rev-vdW-DF2 gives the reaction CH2CCH2* → CH2CCH* + H* on Mo/Si-terminated tetragonal MoSi2(110) a C-H distance in the transition state (breaking bond) of 1.77 Å, a magnitude of the transition state's imaginary frequency (rigid slab) of 793 cm-1, a net Bader charge on the adsorbate in the transition state of -1.80 e and a zero-point correction to the forward barrier of -0.14 eV.
r²SCAN with HSE06 band edges predicts that vanadium (V, which isn't a vacancy) on Al's site in InAl3As4 in P-43m (an ordered alloy) (remark: such peaks were too low in GaN; this method missed its lab check on levels) has an emission peak if radiative (hole capture at charge -1) of 1.47 eV.
r²SCAN with a full core hole predicts that the O atom (of those within 4 Å) whose 1s level changes most at an O vacancy (charge +2) in non-crystalline In–Ga–Zn oxide with [In]:[Ga]:[Zn] = 5:1:6 (remark: such values missed their lab check; a learned potential made the glass; some sites aren't minima in HSE06; some sites include a lasting rearrangement of the glass) has an onset of the O K-edge absorption (where the cross-section reaches 0.25 Mb, with 1 eV broadening, calibrated to ZnO's measured peak, mean over the 5 sites where it's bonded to 1 In, 1 Ga and 2 Zn) of 531.72 eV, an onset of the O K-edge absorption (where the cross-section reaches 0.25 Mb, with 1 eV broadening, calibrated to ZnO's measured peak, mean over the 5 sites where it's bonded to 1 In and 3 Zn) of 531.62 eV, a centroid of the O K-edge absorption (over 528 to 548 eV, with 1 eV broadening, calibrated to ZnO's measured peak, mean over 28 sites) of 538.36 eV, a centroid of the O K-edge absorption (over 528 to 548 eV, with 1 eV broadening, calibrated to ZnO's measured peak, lowest of 28 sites) of 537.74 eV, a centroid of the O K-edge absorption (over 528 to 548 eV, with 1 eV broadening, calibrated to ZnO's measured peak, highest of 28 sites) of 538.98 eV and a scatter (1σ) of the centroid of the O K-edge absorption (over 28 sites) of 0.26 eV.
binary-encounter-Bethe (BEB) theory on Hartree-Fock orbitals with an ωB97M-V threshold predicts that gaseous Mg(SiH3)2 (name: bis(silyl)magnesium) (remark: this method missed its lab check) has a peak total electron-impact ionization cross section of 12.9 Å².
r²SCAN+rVV10 gives one H2O molecule in amorphous La2Si2O7 (at one cell's bottleneck, centred 1.57 Å from the nearest atom of the undisturbed glass, closest contact H to O 1.39 Å, at the transition state) (remark: a learned potential made the glass; bonds of the glass change; for the intact gas, which may also react with the glass; what the saddle joins is unconfirmed; the barrier is only a lower bound for its path; a lower path may be missing) a harmonic wavenumber of the guest with the glass held still (7th highest mode) of 400 cm-1 and a harmonic wavenumber of the guest with the glass held still (8th highest mode) of 360 cm-1.
harmonic transition-state theory on optB88-vdW//rev-vdW-DF2 predicts that Ir(CH2CHCH2)(CO)3* + H* → Ir(CO)3* + CH3CHCH2* on the Si-terminated IrSi(011) surface (b < a < c) (remark: the same calculation in rev-vdW-DF2 missed its lab check on barriers; a lower path, on which other bonds change too, may exist; a much lower path may exist) has a log10 of the forward rate constant in s⁻¹ (200 °C, per site at unit coverages) of 2.8, a log10 of the forward rate constant in s⁻¹ (300 °C, per site at unit coverages) of 5.0, a log10 of the forward rate constant in s⁻¹ (400 °C, per site at unit coverages) of 6.5 and a log10 of the backward rate constant in s⁻¹ (300 °C, per site at unit coverages) of -1.8.
r2SCAN gives a Zn atom (bonded to 4 O; to 5 O without the defect; 2.36 Å from the defect) at an O vacancy (charge +2; the missing O was bonded to 1 In and 2 Zn; nearest metals Zn at 2.0 Å, In at 2.2 Å, Zn at 2.4 Å, Ga at 2.7 Å and Ga at 2.7 Å) in amorphous form of InGaZnO4 (remark: such values missed their lab check; a learned potential made the glass) a quadrupole coupling C_Q of ⁶⁷Zn of -13.6 MHz and a field-gradient asymmetry η of 0.77.
transition-state theory on rev-vdW-DF2 predicts that a lone Au ad-atom directly on RuO2(110), with no layer in between (remark: the same calculation in r2SCAN+rVV10 missed its lab check on barriers) has a rate per path of hopping in the easiest direction (25 °C) of 3.2e+07 s⁻¹, a rate per path of hopping in the easiest direction (100 °C) of 2.8e+08 s⁻¹, a rate per path of hopping in the easiest direction (250 °C) of 3.3e+09 s⁻¹ and a rate per path of hopping in the easiest direction (400 °C) of 1.3e+10 s⁻¹.
r²SCAN ΔSCF on r²SCAN+rVV10 geometries predicts that a surface Al atom (bonded to 3 N, and to O of the adsorbate; level with the adsorbate-free surface's top heavy atom; one of 5 alike) beside reacted W(CO)6 (split into C6O5W (on Al and N) and O (on Al)) on bare (10-10) face of AlN (at a coverage of 1.08/nm²) (remark: its lab check passed, but had no case like this; its calibration, in a metal, may not carry over; other products may be lower) has a core-level Al 2p3/2 binding energy (from the vacuum level of the adsorbate-free surface, calibrated to one measured line) of 78.15 eV.
rev-vdW-DF2 gives subsurface interstitial Cl under the Si-terminated PtSi(011) surface (axes b < a < c, 1.3 Cl atoms/nm², most stable site 2.37 to 4.73 Å deep) (remark: metastable, as a structure with a displaced host atom lies lower) a vibrational frequency of Cl in the fixed host (lowest of three modes) of 245 cm⁻¹, a vibrational frequency of Cl in the fixed host (middle of three modes) of 296 cm⁻¹ and a vibrational frequency of Cl in the fixed host (highest of three modes) of 325 cm⁻¹.
DD-PBE0 on HSE06 geometries predicts that Si on Zr's site next to interstitial O in monoclinic ZrO2 in P21/c (charge -1, spin 1/2, about C1 symmetry, nucleus: Zr with 7 O at 2.08 to 2.21 Å, 3.28 Å from the atom with the most spin) (remark: this charge is never the stable one; the isotropic part lacks core polarization) has an axial ⁹¹Zr hyperfine coupling b (A∥ = a + 2b) of -0.75 MHz.
r²SCAN+rVV10 predicts that the reaction Si-C + H2 → Si-H + H-C of one molecule with one Si-C bond in amorphous hydrogenated silicon carbonitride (a-SiCN:H) containing 21 at.% hydrogen (Si46N32C26H28 model) (initial state with the molecule beside one typical 1.9 Å bond, which joins the target Si (neighbors: 3 N, 1 C) to the leaving C (neighbors: 1 H, 3 Si, angles to this bond 87°, 123° and 136°)) (remark: the glass is a bond-switching model) has a distance from the attacked Si to the leaving C of 1.90 Å, a distance from the attacked Si to the molecule's attacking H of 4.87 Å, a distance from the molecule's attacking H to the transferred H of 0.75 Å and a distance from the leaving C to the transferred H of 4.06 Å.
PBEsol predicts that anatase TiO2 with 2 Al for Ti and 1 O vacancy in 32 formula units (lowest arrangement found, stress-free, space group C2/m, the ideal anatase cell's axes a ≤ b) (remark: the same calculation in r2SCAN+rVV10 missed its lab check) has a soft-mode frequency along a of 224 cm-1, a soft-mode frequency along b of 230 cm-1, a soft-mode frequency along c of 326 cm-1, a soft-mode share of the ionic permittivity along a of 0.14, a soft-mode share of the ionic permittivity along b of 0.23 and a soft-mode share of the ionic permittivity along c of 0.12.
r²SCAN+rVV10//rev-vdW-DF2 gives the reaction Ru(CH2CHCHCH2)(PhEt)* → Ru(CH2CHCCH2)(PhEt)* + H* on Ru(10-15) precovered with 1.2 PhEt per nm² (1.69 nm² cell, PhEt: ethylbenzene) (remark: the same calculation in rev-vdW-DF2 missed its lab check on clean surfaces' barriers; an adsorbate's ring lies on the surface, and has nearly left its metal) an activation barrier from the adsorbed reactant of 0.66 eV.
rev-vdW-DF2//r²SCAN+rVV10 gives the etch step (*Ge)2(*SiH)Ge• + Br2(g) → (*Ge)2(*SiH)GeBr + Br(g) (the dangling bond taking Br from Br2) on Si0.5Ge0.5(100)(2×1) with two H per dimer (one on each atom) (cell area 1.22 nm²) (remark: r2SCAN+rVV10 missed its lab check on barriers; a higher saddle may lie on the way; no saddle was found; one random arrangement of the alloy; other bonds change too; semilocal DFT tends to lower or remove radicals' barriers; the by-product is still bonded) an overall barrier (largest rise from any state to a later one, desorption included) of 1.30 eV.
r²SCAN ΔSCF on r²SCAN+rVV10 geometries gives a surface In atom (bonded to 5 O, and to O of the adsorbate; 0.9 Å below the adsorbate-free surface's top heavy atom) beside intact adsorbed EtOH on bare bixbyite In2O3(111) (coverage 0.56 per nm²) (remark: its calibration, in a metal, may not carry over) a core-level In 3d5/2 binding energy (from the vacuum level of the adsorbate-free surface, calibrated to one measured line) of 449.29 eV.